DFT results

1. the gas-phase reaction MoF6 + C6H5OH → Mo(OC6H5)F5 + HF, second reactant: a molecular model of a phenolic hydroxyl; surface modeled: an oxidised carbon mask, or a resist: PW6B95-D3(BJ)//ωB97X-D3(BJ) (remark: not checked against measurements) ΔH‡(298 K) relative to separated reactants on the singlet surface 48.4 kJ/mol